r²SCAN gives MgAl3 (#194) a mean Bader charge (Mg) of 1.56 e and a mean Bader charge (Al) of -0.52 e.